Simulation summary

Task: estimate the transition-state theory on r2SCAN+rVV10 result for H2 adsorbed on methylated amorphous SiO2 (a model of SiOCH), with 2.8 Si-CH3 and 1.4 OH per nm², carrying the product of C-H* + RuO4 → C-(RuO4·H)* (10 Pa gas pressure, 1.45 nm² cell) (remark: not checked against measurements; one patch of a glass that a learned potential made; the slab may have a lower form).
Answer: log10(equilibrium coverage) of the molecularly adsorbed species at 250 °C, as a fraction of sites and with reactions neglected -8.1